Calculated properties

TS3 for Si–N cleavage in Si(NHSiH3)3-NH2 (Si3N4 cluster model) by NH3 in water (3 further explicit waters, etchant at 1 mol/L, associative path; at this point: Si-N forms) was studied in B3LYP-D4/C-PCM, where its Si–N distance to the leaving group equals 2.025 Å, its imaginary-mode frequency νi (magnitude) equals 70 cm⁻¹, its length of the partially formed Si-N bond equals 2.794 Å and its angle θ between the incipient bond and the bond to the leaving group (LG) equals 82 deg.